Compound; Symmetry; Case; Functional; Result
InNi₂Mg; -; slab cut parallel to the (101̄0) plane, thickness: approx. 11 Å, indexing: ordered cell, substitution: Ga for outermost In; PBEsol; "average nearest-neighbor distance ⟨dNN⟩ 2.448 angstrom; vertical distance between the top and bottom atoms 9.425 angstrom; distance from a substituted site to the nearest host atom in the film 2.409 angstrom"
Ti₂LaSrO₆; I4̄2m; La_{Sr}⁰, 40-site supercell; HSEsol; average DOS within approximately ±0.4 eV of the Fermi level 0.265 states/eV per atom
In6N5As; Cm; neutral N vacancy (site 3 of 3), 36-atom cell, from the pure elements; r²SCAN; energy of formation 1.00 eV
Sc₅As₃; P6₃/mcm; -; v2-sregTM; average DOS within approximately ±0.4 eV of the Fermi level 0.748 states/eV per atom